compound, symmetry, system, functional, result
B2NP, "Pmc21, orthorhombic", "biaxial ε_∥ = -2.4%, (100) plane", DFT-r2SCAN, lattice constant a 2.905 Å; lattice constant b 4.910 Å; lattice constant c 4.669 Å; density 3.322 g/cm³; mean distance to the nearest neighbour 1.678 Å; shortest distance from B to its first shell of neighbours 1.575 Å
LuO4Sb, "C2/c, monoclinic", -, r2SCAN+D3(BJ)-ATM, hole mass (harmonic mean over directions) 3.264 m_e
ordered ZnS0.5Se0.5, "P-4m2, tetragonal", "biaxial ε_∥ = +2.4%, (001) plane", DFT-r2SCAN, computed band gap 2.07 eV
Al2AsGa3Sb4, "R3m, rhombohedral", -0.8% uniaxial strain parallel to [0001], DFT-r2SCAN, lattice constant a 4.297 Å; lattice constant c 52.11 Å; density 4.933 g/cm³; mean distance to the nearest neighbour 2.595 Å; shortest distance from As to its first shell of neighbours 2.449 Å; longest distance from As to its first shell of neighbours 2.580 Å